Formula & System & Functional & q$_{Bader}$(Ga) for one atom 3.2 Å from the defect center [e] & q$_{Bader}$(Ga) for one atom 3.3 Å from the defect center [e] & Average net Bader charge of 3 nitrogen atoms at a distance of 3.3 Å from the defect centre [e] \\
\hline
GaN & N self-interstitial, charge state +3 & DFT (r2SCAN) & 1.61 & 1.64 & -1.60 \\